Simulation summary

Compound & Space group & System & Theory & Remark & Result \\
\hline
MgZn2Ge3 & Cmmm & - & GGA-PBEsol & - & N(E) within ~0.2 eV of E$_F$ 0.367 states/eV per atom \\
Ag3Cu2In & P-6m2 & - & GGA-PBEsol & - & N(E) within ~0.2 eV of E$_F$ 0.238 states/eV per atom; direction-averaged ω$_p$ 7.165 eV; ab-plane unscreened plasma frequency 7.076 eV; unscreened plasma frequency along c 7.340 eV; orientation-averaged ρλ product 10.88 10⁻¹⁶ Ω m²; basal-plane ρλ 10.41 10⁻¹⁶ Ω m² \\
hexagonal Ca$_2$InCuP$_2$ & P$\bar{6}$m2, #187 & - & PBEsol+D3 & - & N(E) within ~0.2 eV of E$_F$ 0.471 states/eV per atom \\
orthorhombic Sc$_2$AgGa$_3$ & Pmm2, #25 & at 4 GPa & HSE06 hybrid DFT & - & N(E) within ~0.2 eV of E$_F$ 0.423 states/eV per atom \\
orthorhombic CaScGe$_2$ & Amm2, #38 & on the lattice of YScGe2 & GGA-PBEsol & - & N(E) within ~0.2 eV of E$_F$ 0.608 states/eV per atom; Fermi velocity averaged over the Fermi surface 3.597 10⁵ m/s; direction-averaged ω$_p$ 3.437 eV; orientation-averaged ρλ product 16.89 10⁻¹⁶ Ω m² \\
trigonal TiMoSi$_2$C$_4$ & P3m1, #156 & at 4 GPa & DFT-LDA & - & N(E) within ~0.2 eV of E$_F$ 0.264 states/eV per atom \\
orthorhombic La$_2$YMg & Pmmm, #47 & - & MS0 & - & N(E) within ~0.2 eV of E$_F$ 1.154 states/eV per atom; Fermi velocity averaged over the Fermi surface 2.607 10⁵ m/s \\
tetragonal Er$_2$PdAg & P4/mmm, #123 & - & HSE06 hybrid DFT & - & N(E) within ~0.2 eV of E$_F$ 0.514 states/eV per atom; spin polarisation of the electronic states near the Fermi level -2.25 %; maximum atom-resolved spin moment 3.059 Bohr magnetons \\
hexagonal Zr$_2$AlC & P6$_3$/mmc, #194 & on the lattice of Nb2AlC & GGA-PBEsol & - & N(E) within ~0.2 eV of E$_F$ 0.650 states/eV per atom \\
tetragonal Hf$_2$NiAu & P4mm, #99 & - & GGA-PBEsol & - & N(E) within ~0.2 eV of E$_F$ 0.602 states/eV per atom; Fermi velocity averaged over the Fermi surface 3.955 10⁵ m/s; G$_H$ 62.92 GPa; polycrystalline Young's modulus (Hill) 166.0 GPa; single-crystal elastic constant C11 207.7 GPa; single-crystal elastic constant C12 116.3 GPa \\
CrPd4 & I4/m & - & PBEsol+SOC & not the ground state & N(E) within ~0.2 eV of E$_F$ 1.350 states/eV per atom; maximum atom-resolved spin moment 2.974 Bohr magnetons; maximum on-site orbital magnetic moment (absolute value) 0.040 Bohr magnetons \\
tetragonal BaLaCuO$_4$ & I4mm, #107 & +1% biaxial strain in the (001) plane & AM05 & - & N(E) within ~0.2 eV of E$_F$ 0.255 states/eV per atom \\